Simulation summary

* PbTi2O6 (C2/m), F on O's site, site 4i at 0.35 0 0.89: HSE06 trap level Et − Ev (+/0) 2.22 eV, trap depth Ec − Et (+/0) 0.00 eV